DFT (PBEsol) gives Ni3Pd3In2Sn4 (Imm2) a longitudinal sound velocity vl (polycrystalline) of 4.525 km s⁻¹, a transverse sound velocity vt of the polycrystalline aggregate of 2.266 km s⁻¹ and an elastic Debye temperature θD of 286.1 K.
N12 predicts that Ti6InSn (Pm-3) has a softest optical mode frequency at q = 0 (negative if unstable) of 87.79 1/cm.
HSE06 hybrid DFT predicts that InGaAl2Sb2As2 (Cm) has an E_f of -0.1 eV atom⁻¹.
PET-MAD-S 1.6 (machine-learned potential) predicts that Al2SeS (Pmn21) has a bulk elastic modulus of 36 GPa.